Calculated properties

| Formula | Space group | Theory | Result |
|---|---|---|---|
| BaFe2CmO5 | P4/mmm | r²SCAN+U shifted to the HSE06 gap | n$_o$(589 nm) 2.47; n (E ∥ c, λ = 589 nm) 0.77 |
| C$_{12}$H$_{14}$Cl$_2$ | P2$_1$/c, no. 14 | r²SCAN+rVV10 | hole mass 18° off the a-axis 3.7 m_e; m*$_h$,b 6.0 m_e; effective mass of holes at 18° to the ab-plane normal 8.5 m_e |
| CuPd$_3$Sr$_2$ | R$\bar{3}$m, no. 166 | r²SCAN | B$_0$ 84 GPa |
| ScTiNiSi2 | C2/m | r²SCAN | worst-axis ρ$_{0λ}$ 24.0 ×10⁻¹⁶ Ω m² |
| Pt$_6$Y$_5$ | Cmmm, no. 65 | r²SCAN | orbital-resolved DOS at E$_F$ for Y 4d (eV⁻¹ per Y atom) 0.63; orbital-resolved DOS at E$_F$ for Pt 5d (eV⁻¹ per Pt atom) 0.22 |
| ZnF$_2$·2H$_2$O | C2/m, no. 12 | r²SCAN+SOC | hole-band spin splitting 0.00 meV; valence-band linear Rashba/Dresselhaus spin-splitting coefficient 0.00 eV Å; conduction-electron spin splitting 0.00 meV; conduction-band spin-splitting coefficient α 0.00 eV Å |
| PrP$_3$O$_9$ | C222$_1$, no. 20 | r²SCAN | m*$_h$,b 1.9 m_e; a-axis hole mass m$_h$,a 3.3 m_e |
| C10H20N2O2 | P-1 | r²SCAN+rVV10 | N 2p orbital occupancy per atom 3.9; DOS-weighted average of E − E$_{VBM}$ over occupied N 2p states -5.05 eV |
| Rb$_4$B$_9$S$_9$ | P$\bar{1}$, no. 2 | r²SCAN | B$_0$ 15 GPa |
| AlP$_2$O$_6$F | C2/c, no. 15 | r²SCAN shifted to the HSE06 gap | direct optical absorption onset E$_{onset}$ at 1 μm⁻¹ 8.73 eV; calculated absorption onset relative to the band gap 0.97 eV; direct optical absorption onset E$_{onset}$ at 10 μm⁻¹ 9.69 eV; direct contribution to the absorption coefficient at 589 nm 0.00 per μm; ideal solar cell efficiency for a 0.5 μm thick absorber with direct absorption only 0.0 % |
| FeRh4CuIn2 | P4/mmm | r²SCAN | real part of the dielectric function at 633 nm -1.5; imaginary permittivity ε″ at 633 nm 27 |
| Pt$_3$IrSr$_2$Sb$_4$ | P$\bar{4}$m2, no. 115 | r²SCAN | lightness (L*) 74; CIE a* -1; yellowness (b*) 12; CIELAB chroma C* 12 |